| Formula | System | Functional | Remark | Minimum energy thermochemically required for the reaction at 0 K [eV] |
|---|---|---|---|---|
| gas-phase dissociative ionization e⁻ + Zn(OEt)2 → Zn(OEt)⁺ + OEt + 2 e⁻ | - | B2GP-PLYP-D3(BJ)//ωB97X-D3(BJ) | not checked against measurements; a structure keeps a stray imaginary mode | 11.73 |
| the gas-phase dissociative ionization e⁻ + SnH3(vinyl) → SnH2(vinyl) + H⁺ + 2 e⁻ | - | B2GP-PLYP-D3(BJ)//ωB97X-D3(BJ) | not checked against measurements | 16.69 |
| EI fragmentation of gaseous In(NH2) to In⁺ (In(NH2) + e⁻ → In⁺ + NH2 + 2e⁻) | - | B2GP-PLYP-D3(BJ)//ωB97X-D3(BJ) | not checked against measurements | 8.79 |
| gas-phase dissociative ionization e⁻ + SiMe3(NHSiMe3) → SiMe2(NHSiMe3) + CH3⁺ + 2 e⁻ | - | CCSD(T)//ωB97X-D3(BJ) | not checked against measurements | 13.74 |
| the gas-phase dissociative electron attachment e⁻ + tBuOH → (CH3)2COH + CH3⁻ | parent molecule: tert-butanol | CCSD(T)//ωB97X-D3(BJ) | not checked against measurements | 3.60 |
| ion-pair dissociation of gaseous MgI into Mg⁺ and I⁻ by electron impact | - | CCSD(T)//ωB97X-D3(BJ) | not checked against measurements | 6.53 |
| gas-phase dissociative electron attachment e⁻ + Si(allyl)H3 → Si(allyl)H2⁻ (rearranged) + H | - | PBE0-D3(BJ)//ωB97X-D3(BJ) | not checked against measurements | 2.39 |
| F-loss channel forming CoF(NH2)⁻ in DEA to gaseous CoF2(NH2) | - | B2GP-PLYP-D3(BJ)//ωB97X-D3(BJ) | not checked against measurements; spin-contaminated | 2.04 |